Simulation summary

formula & symmetry & system & functional & calculated bandgap narrowing [eV] & valence-band offset relative to the perfect crystal (positive when the edge is higher) [eV] & conduction-band-edge shift with respect to the defect-free crystal, ΔE$_{CBM}$ [eV] & calculated band gap of the perfect crystal [eV] \\
\hline
SiC & P63mc & stacking fault (3,2) on (0001), 4H polytype, Zhdanov numbers counted towards the Si face, repeated every 53 Å & HSE06 on r²SCAN geometries & 0.208 & 0.004 & -0.204 & 3.139 \\